Calculated properties

PBEsol ΔSCF on r²SCAN geometries gives Se on O's site in α-quartz SiO2 in P3221 (charge 0, atom: O with 2 Si at 1.61 to 1.63 Å, 3.3 Å from the defect) (remark: such values missed their lab check) a change in oxygen 1s binding energy from its perfect-crystal value of 0.01 eV.
RPBE on rescaled r²SCAN geometries gives one additional O atom incorporated in an amorphous TaC matrix (ensemble average over cells, no zero-point contribution) (remark: not checked against measurements; for H in metallic glasses such barriers are mostly above the measured ones; a learned potential made the glass) a per-atom activation energy of the permeation coefficient with spin-triplet O2 gas as the reference of -0.03 eV.
r²SCAN + T-matrix gives Sr on Ga's site in wurtzite GaN in P63mc (charge -1) (remark: not checked against measurements; the defect's scattering is probably a little low; a weak resonance can come from the cell's size) a resonance frequency for phonon scattering of 2.7 THz.
PW6B95-D3(BJ)//ωB97X-D3(BJ) predicts that the vapor-phase conversion of WCl6 to W(N(CH3)2)Cl5 by ligand exchange with SiH3N(CH3)2 (byproduct SiH3Cl) (remark: not checked against measurements) has a H(products) − H(reactants) at 298 K of -77.8 kJ/mol.
LDA predicts that a two-dimensional GeS monolayer with the SnS-type lattice (biaxially strained by -4%, homogeneous polarization reversal with the lattice clamped) (remark: not checked against measurements) has an energy barrier ΔE for ferroelectric switching of 24.25 meV per 4-atom cell.
PBE0-D3(BJ)//ωB97X-D3(BJ) predicts that the gas-phase electron-impact dissociative ionization Mn(O2CH) + e⁻ → Mn⁺ + O2CH + 2e⁻ (remark: not checked against measurements) has a 0 K thermochemical threshold energy of 10.98 eV.
one-shot HSE06 on r²SCAN+rVV10 orbitals and geometries gives a freestanding polar orthorhombic (Pmn2_1) HfO2 (100) slab with 8 cation layers (indices in the a, b, c = 3.4, 5.1, 3.8 Å setting, adsorbate-free) (remark: not checked against measurements; the k-mesh can miss a band edge) an energy from the valence band maximum to the vacuum level (average of both surfaces) of 6.41 eV, a mean electron affinity of the two faces of 1.65 eV and a computed E_gap (counting any surface states) of 4.75 eV.
RPBE//rev-vdW-DF2 gives H atom transfer from adsorbed CH3NHCH2CH2N(CH3)CH3 to the Si-terminated CoSi2(111) surface, leaving CH3N(CH3)CH2CH2NCH3* an ETS − EIS, with the adsorbed reactant as initial state of 0.80 eV and a transition-state energy referenced to the vapor-phase reactant of 0.66 eV.
r²SCAN + harmonic transition-state theory gives Cl interstitial migration in OsAl in Pm-3m (remark: not checked against measurements; the small cell strains the saddle, raising its energy; the barrier differs much at the rougher settings that chose the path; most of the impurity would be trapped at vacancies, so a measured diffusivity would be lower) a log₁₀[D(100 °C)/(m² s⁻¹)] of -20.5, a log₁₀[D(400 °C)/(m² s⁻¹)] of -14.2, a log₁₀[D(800 °C)/(m² s⁻¹)] of -11.3, an effective activation energy of diffusivity, −kB d(ln D)/d(1/T), at 400 °C of 1.05 eV and a log₁₀ of the diffusivity prefactor in m²/s at 400 °C of -6.4.
DD-RSH-CAM gives interstitial Ru in indium phosphide a nearest-neighbour Ru–P distance, charge state +2 of 2.46 Å, a nearest-neighbour Ru–P distance, charge state +1 of 2.34 Å and a nearest-neighbour Ru–P distance, charge state 0 of 2.38 Å.
r²SCAN+rVV10 predicts that anatase TiO2:Ga,P (1 Ga and 1 P at Ti sites, 8-formula-unit cell) (most stable configuration found, fully relaxed cell, P1 symmetry) (remark: not checked against measurements) has an effective CN of Ga atoms of 3.8, a max. Ga displacement from ideal site of 0.38 Å, an average bond length at the P sites of 1.551 Å, a minimum P bond distance d_min of 1.517 Å, an effective CN of P atoms of 4 and a max. P displacement from ideal site of 0.55 Å.
r2SCAN predicts that an O vacancy (charge +1; the missing O was bonded to 3 In and 2 Zn; nearest metals Zn at 1.8 Å, In at 2.2 Å, In at 2.4 Å, Zn at 2.5 Å and In at 2.7 Å) in amorphous In-Zn oxide (In:Zn = 1:2) (remark: not checked against measurements; a learned potential made the glass; it may ionize in a larger cell; this form is never the stable one in HSE06) has an overall ESR hyperfine broadening from In, Ga and H nuclei (standard deviation σ) of 105.2 mT, a root-mean-square width of the entire electron spin resonance spectrum arising from indium, gallium and hydrogen hyperfine interactions (neglecting the nucleus that broadens it most) of 14.2 mT and a spin delocalization (participation ratio, fraction of the ~160-atom cell) of 0.099.
r²SCAN+rVV10 gives the reaction Si-Si + HF → Si-F + H-Si of one molecule with one Si-Si bond in amorphous SiOₓ with x = 1.75 (modelled as Si40O70) (at one 2.29 Å bond picked for a low transition state, with the attacked Si bonded to 3 O and 1 Si, and the leaving Si to 3 O and 1 Si at angles of 100°, 109° and 120° to the bond) (remark: the glass is a bond-switching model) a ZPE correction to the energy of the reactant complex (relative to the isolated molecule and pristine glass) of 0.09 eV and a zero-point energy correction to the reaction energy (relative to the free gas and the empty glass) of 0.09 eV.
r2SCAN gives wurtzite GaN doped with Hf (6.25% of cation sites), charge-compensated by cation vacancies (2.08% of cation sites) (fully relaxed, single Ga44Hf3N48 SQS, single domain) (remark: the same calculation in r2SCAN+rVV10 missed its lab check) a 33 component of the piezoelectric strain tensor d of 3.3 pm/V, a 31 component of the piezoelectric strain tensor d of -1.5 pm/V, a 15 component of the piezoelectric strain tensor d of -3.1 pm/V and a d33,f piezo coefficient of a clamped thin film (c-axis direction) of 2.45 pm/V.
PBE0-D3(BJ) predicts that the gas-phase reaction In(iPr-amd) → In + iPr-amd (iPr-amd: N,N'-diisopropylacetamidinato) (remark: not checked against measurements; spin-orbit coupling is treated only roughly) has a BDE at 298 K of 308.0 kJ/mol and a ΔS of reaction at T = 298 K and p = 1 bar of 130 J/(mol K).
r²SCAN + a Boltzmann size-effect model gives niobium monosulfide in P-6m2 ((0001) surface orientation, [11-20] transport direction, no grain boundaries, purely diffuse surface scattering) (remark: not checked against measurements; its bulk resistivity comes from a calculation that missed its lab check) a ρ_film (5 nm, 295 K) of 34.5 μΩ cm, a ρ_film (10 nm, 295 K) of 28.7 μΩ cm and a ρ_film (20 nm, 295 K) of 25.8 μΩ cm.
HSE06 (partly with r²SCAN force constants) + T-matrix and Boltzmann transport gives C-site H in β-silicon carbide (neutral, off-center H, 1 unpaired electron, defect concentration 1×10²⁰ cm⁻³) (remark: the same calculation in r2SCAN missed its lab check; leaves out scattering by the defect's spin or reorientation; may not be converged in the phonon mesh; from a small supercell, whose images affect the defect strongly) a phonon thermal conductivity at room temperature with mean free paths limited to 20 nm by boundary scattering of 28.0 W m-1 K-1, a phonon thermal conductivity at room temperature with mean free paths limited to 100 nm by boundary scattering of 54.6 W m-1 K-1 and a phonon thermal conductivity at room temperature with mean free paths limited to 1000 nm by boundary scattering of 82.3 W m-1 K-1.
r²SCAN+rVV10 gives the reaction HfCp2Cl2 → Hf(C5H5)2Cl* + Cl* (HfCp2Cl2 = dichlorobis(cyclopentadienyl)hafnium) at a full inhibitor layer of acetylacetone (enol) (bound by Hacac → C5H7O2* + ½ H2; 2.7 per nm²), less one molecule per cell, on bare Cu(111) (1.48 nm² cell) (remark: the inhibitors move aside, over an unknown barrier) a net Bader charge of the reacting Cu atom at the TS of -0.01 e, a net Bader charge of the reacting Hf atom at the TS of 2.06 e and a net Bader charge of the reacting Cl atom at the TS of -0.64 e.
RPBE//rev-vdW-DF2 predicts that the reaction Al(CH3CH(CH2)CH3)2(N(CH3)2)* → Al(CH3CH(CH2)CH3)2* + N(CH3)2* on Al-terminated Al3Ti(110) has an ETS − EIS, with the adsorbed reactant as initial state of 0.73 eV and a transition-state energy referenced to the vapor-phase reactant of 0.51 eV.
LAK on r²SCAN geometries predicts that an O atom (bonded to 1 In, 1 Ga and 1 Zn; 3.86 Å from the defect) at an O vacancy (charge +2; the missing O was bonded to 1 In, 1 Ga and 1 Zn; nearest metals Zn at 2.4 Å, In at 2.5 Å, Ga at 2.7 Å, Zn at 3.0 Å and In at 3.2 Å) in low-density a-InGaZnO4 model with ρ = 5.53 g·cm⁻³ (remark: such values missed their lab check; a learned potential made the glass) has a C_Q (e²qQ/h) of ¹⁷O of 4.47 MHz.
transition-state theory with Eckart tunneling on PW6B95-D3(BJ)//ωB97X-D3(BJ) predicts that the gas-phase oxidative addition Ir(Me-amd)(CO)2 + SiH4 → IrH(Me-amd)(SiH3)(CO)2 (Me-amd: N,N'-dimethylacetamidinate) (remark: the same calculation in ωB97M-V missed its lab check on rates; may be far slower at low pressure) has a log10 of the high-pressure-limit rate constant (cm³ molecule⁻¹ s⁻¹) at 100 °C of -21.2, a log10 of the high-pressure-limit rate constant (cm³ molecule⁻¹ s⁻¹) at 200 °C of -19.6, a log10 of the high-pressure-limit rate constant (cm³ molecule⁻¹ s⁻¹) at 300 °C of -18.6 and a log10 of the high-pressure-limit rate constant (cm³ molecule⁻¹ s⁻¹) at 400 °C of -17.8.
B2GP-PLYP-D3(BJ)//ωB97X-D3(BJ) predicts that the reaction CF3CH2CH3(g) + e⁻ → CF3CH2(g) + CH3⁺(g) + 2e⁻ (parent molecule: 1,1,1-trifluoropropane) (remark: this method's mean absolute error is over its lab check's limit) has a 0 K thermochemical threshold energy of 13.65 eV.
r²SCAN with HSE06 band edges + a polaron self-interaction correction predicts that Al-site Gd in aluminum nitride (remark: the host's gap may be too narrow; 4f levels left out) has an E(+/0) - E_VBM of 0.56 eV and an E_CBM - E(+/0) of 5.04 eV.
r²SCAN+rVV10 predicts that Si(100)-(2×1) with one OH and one H on each dimer (OH all on the same side of the row) and adsorbed RuO4 (coverage 0.85 × 10¹⁴ cm⁻², molecular state) (remark: the gap nearly closes, so it's sensitive to the cell and method; at best metastable, as a reacted form is lower in r2SCAN+rVV10; a bond of the surface opens) has a shortest bond from adsorbate O to surface Si of 1.71 Å, a smallest H-acceptor separation among surface-donated O-H···O hydrogen bonds of 2.18 Å and a largest Δd(Ru-O) on adsorption of 0.209 Å.
HSE06 gives Mo-site Re in 2H-molybdenum diselenide a highest stable charge state of 1 e.
PBE0-D3(BJ)//ωB97X-D3(BJ) gives the gas-phase dissociative electron attachment e⁻ + SiMe2(NC4H8) → SiMe(NC4H8)⁻ + CH3 (ligand: pyrrolidino) (remark: not checked against measurements) a 0 K thermochemical threshold energy of 2.18 eV.
rev-vdW-DF2//r²SCAN+rVV10 predicts that the reaction Cl* + H* → HCl(g) (recombinative desorption) at the two atoms of one dimer (Ge-Cl and Sn-H) on (001)-(2×1) surface of Ge, clean away from the reaction site (cell cross-section 2.56 nm² parallel to the surface) (remark: not checked against measurements) has a reaction energy to the separated products of 1.22 eV, a ΔEr to the adsorbed product state, prior to desorption of 0.99 eV and a ΔE_des of the gaseous product of 0.23 eV.
ωB97M-V/SMD//B3LYP-D4 predicts that SiH2(SiH3)-F(aq) (reactant, before attack at the bond written as a dash) has a Wiberg bond index (WBI) for the Si-F bond to the departing group of 0.60, a partial charge on the central Si from IAO population analysis of 0.93 e, an IAO partial charge of the leaving fluorine atom of -0.60 e, a HOMO eigenvalue of -10.294 eV and a lowest virtual orbital energy εL (possibly a diffuse state) of 0.876 eV.
optB88-vdW//rev-vdW-DF2 predicts that HF on F/Ir(211) at an F precoverage of 12.8 atoms/nm² (1.09 nm² of surface per periodic cell) (remark: the same calculation in rev-vdW-DF2 missed its lab check on clean surfaces; the layer rearranges into a higher form than its reference, and a lower one may exist; an adsorbed state may be short-lived) has an adsorption energy ΔE_ads (exothermic negative) of -0.33 eV.
rev-vdW-DF2 gives Mo(111) with adsorbed CHNH2 a net QTAIM charge on the adsorbate of -0.68 e, a ΔΦ_ads at an area of 1.2 nm² per adsorbate of -0.41 eV and a largest harmonic frequency of the adsorbed species of 3375 cm^-1.
rev-vdW-DF2//r²SCAN+rVV10 predicts that the reaction HfCl4 → HfCl3* + Cl* at a full inhibitor layer of (dimethylamino)trimethylsilane (bound by SiMe3(NMe2) → SiC5H14N* + ½ H2; 1.8 per nm²), less one molecule per cell, on pristine Pt(111) (cell footprint 1.67 nm²) (remark: not checked against measurements) has a final-state energy with products adsorbed, relative to reactants at infinite separation of -1.84 eV.
scalar-relativistic r²SCAN predicts that an isolated neutral He–Nb atom pair (lowest electronic state identified) has an E_HOMO at R = 0.07 Å of -4.43 eV, an E_HOMO at R = 0.1 Å of -4.41 eV, an E_HOMO at R = 0.125 Å of -4.41 eV, an E_HOMO at R = 0.15 Å of -4.43 eV, an E_HOMO at R = 0.2 Å of -4.51 eV and an E_HOMO at R = 0.25 Å of -4.56 eV.